Calculated properties

Pd3CaP (P4/nmm) / r2SCAN / Pd–P nearest-neighbor distance 2.25 Å / Ca–Pd nearest-neighbor distance 2.97 Å
InAgCaSr (F-43m) / r2SCAN / Ca–Ag nearest-neighbor distance 3.36 Å / Sr–Ag nearest-neighbor distance 3.36 Å / Sr–In nearest-neighbor distance 3.36 Å